HSE06 on r2SCAN geometries predicts that an O atom (bonded to 2 In and 1 Ga; 3.97 Å from the defect) at interstitial H (charge -1; as a hydroxyl; nearest metals Zn at 2.5 Å, In at 2.9 Å, Ga at 3.3 Å, Ga at 3.4 Å and Zn at 3.6 Å) in amorphous InGaZnO4 with a low mass density of 4.75 g cm⁻³ (remark: such values missed their lab check; a learned potential made the glass; it may ionize in a larger cell; metals trap two of the electrons, and in HSE06 such forms are almost never as stable as charge +1) has a quadrupole coupling C_Q of ¹⁷O of 4.93 MHz.
LAK on r2SCAN geometries gives an O atom (bonded to 2 In and 2 Zn at 1.93 to 2.33 Å) in amorphous InGaZnO_x (In/Ga/Zn molar ratio 2/1/1) (defect-free, quenched sample 1) (remark: such values missed their lab check; a learned potential made the glass; the sign means little, as η is near 1) a quadrupole coupling C_Q of ¹⁷O of 1.93 MHz.